Calculated properties

Formula; Symmetry; Functional; Mean distance between the indium site and the 6 closest atoms [angstrom]
ordered Ga1.5In0.5O3; No. 8; GGA-PBEsol; 2.153